Simulation summary

[DFT-r2SCAN] Pb2Zn2S3Te (R3m, No. 160): volume per atom = 27.9 A^3/atom
[WC] Pt2NiGa (P4/mmm, No. 123): mean density of states in a window of roughly ±0.2 eV centred on E_F = 0.946 states/eV per atom, Fermi velocity averaged over the Fermi surface = 2.689 10⁵ m/s, max. atomic spin moment m_s = 0.001 Bohr magnetons
[SevenNet-0 (machine-learned potential)] Nb4W2RuCu (R-3m): elastic modulus C44 = 18.40 GPa, Poisson's ratio from the Hill-averaged bulk and shear moduli = 0.448, polycrystalline longitudinal sound velocity = 4.503 km s⁻¹, transverse sound velocity v_t of the polycrystalline aggregate = 1.386 km s⁻¹, Debye characteristic temperature from elastic data = 184.7 K
[MS1] HfZr2C2 (P3m1, No. 156) (remark: doubtful: it includes the strain energy of another functional's geometry): E_f = -0.76 eV atom⁻¹
[DFT-PBEsol] V5AlC2 (Immm, No. 71): lowest ω_opt(Γ) (< 0 if imaginary) = 174.0 1/cm
[DFT-PBEsol] ScHf2NbO8 (I-4m2), on the lattice of AlHf2NbO8: electron effective mass = 1.10 m_e
[DFT-PBE] YMn2Ni3 (P6/mmm): computed band gap on the k-point mesh, which may exceed the true gap (0 if below 0.1 eV) = 0.00 eV
[DFT-r2SCAN] ScNi7O12 (Im-3, No. 204): mass per unit volume = 6.011 g/cm³, mean NN distance = 1.894 Å, unit-cell parameter a = 7.100 Å, average distance from the Sc site to its 12 nearest neighbors = 2.477 Å
[MVS] iron distannide (I4/mcm, No. 140), under +3% shear between [100] and [001]: magnetic moment = 0.61 μB/atom
[DFT-HSE06] Fr4MgP2 (R-3m, No. 166): computed energy gap = 0.67 eV
[DFT-HSE06] GaB2NSb2 (P3m1, No. 156): compression modulus = 111 GPa
[DFT-PBEsol] MoAu5 (P2/m, No. 10), -0.8% biaxial strain parallel to (001): unit-cell parameter a = 4.234 Å, b = 4.006 Å, c-axis lattice parameter = 6.312 Å, mass per unit volume = 17.79 g/cm³, mean NN distance = 2.793 Å, d_min(Mo–first shell) = 2.793 Å
[r2SCAN+rVV10] SnGeO2 (Pc, No. 7), +1% biaxial strain parallel to (010): threshold energy for strong absorption (10 per micrometer) = 3.204 eV, reflectance R at λ = 589 nm = 21.23 %, index of refraction at 589 nm = 2.709, extinction coefficient at 589 nm = 0.011, index of refraction at 193 nm = 1.634, extinction coefficient at 193 nm = 1.267
[DFT-HSE06] Sc3NiGa3Ge2 (P-62m, No. 189): lowest ω_opt(Γ) (< 0 if imaginary) = 101.0 1/cm
[vdW-DF-cx] MgGeSe2 (P4/mmm, No. 123): elastic modulus C44 = 30.25 GPa, Poisson's ratio from the Hill-averaged bulk and shear moduli = 0.228, polycrystalline longitudinal sound velocity = 5.063 km s⁻¹, transverse sound velocity v_t of the polycrystalline aggregate = 3.007 km s⁻¹, Debye characteristic temperature from elastic data = 354.1 K
[PET-MAD-S 1.6 (machine-learned potential)] Nb3P4 (Immm, No. 71) (remark: doubtful: it relaxed to a cell whose proportions differ from the given one's by over 8%): lowest ω_opt(Γ) (< 0 if imaginary) = -168.1 1/cm